First-principles data

With PBEsol ΔSCF on HSE06+D3(BJ) geometries, we obtain for an O atom (bonded to 1 S at 1.57 Å and 1 Si at 1.69 Å with an angle of 148°; 0.0 Å from the defect's centre; 0.3 Å into the amorphous SiO2 from the interface) at an O dangling bond (backed by one Si) (charge +1; 0.3 Å into the amorphous SiO2 from the interface) in a stack of 1L MoS2 covered by amorphous SiO2 (remark: atoms' shifts narrowly missed their lab check; one small model of the interface; atoms move off their sites) a ΔBE(O 1s) vs. the interior mean of defect-free amorphous SiO2 of 0.70 eV, an initial-state component of the O 1s binding-energy shift, referenced to the average peak position inside the pristine a-SiO2 of 2.34 eV and an O 1s final-state shift, referenced to the mean peak position in the interior of the pristine amorphous SiO2 of -1.64 eV.

Calculations on an O atom (neighbours Ga at 1.75 Å (which has 3 O), Ga at 1.86 Å (4 O); 2.83 Å from the defect) at an O vacancy holding one H (charge +1; as H on metal; the missing O was bonded to 2 Ga and 1 Zn; nearest metals Ga at 1.9 Å, Zn at 1.9 Å, Ga at 2.4 Å, Ga at 3.7 Å and Zn at 3.9 Å) in In-Ga-Zn oxide (amorphous, 1:3:2 metal atomic ratio) with LAK ΔSCF on r2SCAN geometries (remark: not checked against measurements; a learned potential made the glass; without the cell's charged background, about 0.2 eV higher per unit of positive charge) yield an O 1s chemical shift in binding energy, referenced to the average of all O sites in the defect-free film of 0.27 eV.

With LAK ΔSCF on r2SCAN geometries, we obtain for an O atom (neighbours Ga at 1.95 Å (which has 4 O), Ga at 1.99 Å (5 O), Zn at 2.01 Å (4 O), In at 2.23 Å (5 O)) in amorphous InGaZnO4 quenched at 270 K/ps (non-defective cell, melt-quench realization 4) (remark: not checked against measurements; a learned potential made the glass) an O 1s chemical shift in binding energy, referenced to the average of all O sites in the defect-free film of 0.18 eV.

Calculations on an O atom (bonded to 1 Si at 1.64 Å and 1 Hf at 1.96 Å with an angle of 128°; 2.0 Å into the amorphous SiO2 from the SiO2/HfO2 interface nearest the channel's upper face) in a stack of HfO2/SiO2/Si0.75Ge0.25(001) (channel strained to Si) with HSE06 ΔSCF (remark: atoms' shifts narrowly missed their lab check; one small model of the interface; the alloy is an ordered stand-in) yield an O 1s photoelectron peak shift in binding energy, zeroed at the mean line within the amorphous SiO2 film on the channel's upper side of -0.65 eV.

With HSE06 ΔSCF on r2SCAN geometries, we obtain for an O atom (neighbours Zn at 1.99 Å (which has 5 O), Zn at 2.00 Å (4 O), Zn at 2.01 Å (4 O), In at 2.15 Å (5 O); 2.54 Å from the defect) at interstitial H (charge -1; as H on metal; nearest metals Zn at 1.6 Å, Zn at 1.8 Å, Zn at 2.3 Å, Zn at 3.1 Å and In at 3.3 Å) in non-crystalline In-Zn oxide of metal composition In:Zn = 1:2 (remark: not checked against measurements; a learned potential made the glass; usually not the lowest form at this charge; includes a lasting rearrangement of the glass; without the cell's charged background, about 0.2 eV higher per unit of positive charge) an O 1s chemical shift in binding energy, referenced to the average of all O sites in the defect-free film of -0.47 eV.

Calculations on an O atom (bonded to 1 Si at 1.63 Å and 2 Hf at 2.13 to 2.20 Å; 4.6 Å from the defect's centre; 1.0 Å into the amorphous HfO2 from the interface) at an O vacancy (charge -1; spin moment 1 μB; 3.1 Å into the amorphous SiO2 from the interface) in a stack of amorphous HfO2 on amorphous SiO2 with r2SCAN ΔSCF on HSE06 geometries (remark: atoms' shifts narrowly missed their lab check; one small model of the interface; the mean of any spin-split line) yield a change in the same atom's O 1s binding energy on introducing the defect of -0.33 eV.

Calculations on interstitial H next to interstitial H in alpha-quartz SiO2 [P3221] (charge 0, atom: O with 2 Si at 1.60 to 1.62 Å, 2.2 Å from the defect) with PBEsol ΔSCF on r2SCAN geometries (remark: such values missed their lab check) yield an O 1s core-level shift relative to the perfect crystal of -0.08 eV.

With PBEsol ΔSCF on r2SCAN geometries, we obtain for a missing Zr atom complexed with a H interstitial defect in monoclinic ZrO2 (charge -3, atom: O with 1 H at 0.99 Å and 2 Zr at 2.09 to 2.18 Å, 1.0 Å from the defect) (remark: such values missed their lab check) a ΔEB(O 1s) relative to the same site in the perfect lattice of 0.51 eV and an O 1s BE shift referenced to the mean over O sites in the pristine host of 0.28 eV.

With PBEsol ΔSCF on HSE06 geometries, we obtain for an O atom (bonded to 1 H at 1.01 Å and 2 Si at 1.76 to 1.77 Å; 3.2 Å from the defect's centre; 0.9 Å into the amorphous SiO2 from the interface at the Si face (0001) of 4H-SiC) at a regular C-C bond (charge +2; 1.2 Å into the 4H-SiC from the interface at the Si face (0001) of 4H-SiC) in a stack of SiO2 on the polar planes of SiC (4H polytype, model 4) (remark: atoms' shifts narrowly missed their lab check; one small model of the interface; a bond of the stack has broken) a change in the same atom's O 1s binding energy on introducing the defect of 3.23 eV, an initial-state term of ΔEB(O 1s) relative to the same atom in the defect-free model of 3.14 eV and an O 1s chemical shift due to final-state effects, relative to the same atom in the defect-free system of 0.09 eV.

Calculations on an O atom (bonded to 2 Si at 1.59 to 1.72 Å with an angle of 130°; 2.3 Å from the defect's centre; 1.2 Å into the amorphous SiO2 from the interface) at interstitial H (charge -1; 0.1 Å into the Si from the interface) in a stack of Si(110)–SiO2 interface with HSE06 ΔSCF (remark: atoms' shifts narrowly missed their lab check; one small model of the interface) yield a change in the same atom's O 1s binding energy on introducing the defect of -1.34 eV.

With HSE06 ΔSCF on r2SCAN geometries, we obtain for a C substitutional on O complexed with a H interstitial defect in HfZrO4 [Pc] (polar orthorhombic phase, Hf and Zr in alternate (001) planes, charge +1, on the O site with 2 Zr at 2.04 to 2.16 Å and 1 Hf at 2.13 Å, atom: O with 1 C at 1.55 Å, 2 Zr at 2.16 to 2.27 Å and 1 Hf at 2.34 Å, 1.5 Å from the defect) (remark: such values missed their lab check) a ΔEB(O 1s) relative to the same site in the perfect lattice of 1.73 eV and an O 1s BE shift referenced to the mean over O sites in the pristine host of 1.49 eV.

With HSE06 ΔSCF on r2SCAN geometries, we obtain for an O atom (of a hydroxyl; neighbours In at 2.13 Å (which has 5 O), In at 2.37 Å (5 O), In at 2.45 Å (6 O); H at 0.980 Å; 0.98 Å from the defect) at interstitial H (charge -1; as a hydroxyl; nearest metals In at 2.4 Å, Zn at 2.5 Å, In at 2.5 Å, In at 2.8 Å and In at 2.9 Å) in In-Ga-Zn oxide (amorphous, 4:1:1 metal atomic ratio) (remark: a learned potential made the glass; metals trap two of the electrons, and in HSE06 such forms are almost never as stable as charge +1; includes a lasting rearrangement of the glass; without the cell's charged background, about 0.2 eV higher per unit of positive charge) an O 1s chemical shift in binding energy, referenced to the average of all O sites in the defect-free film of 1.28 eV.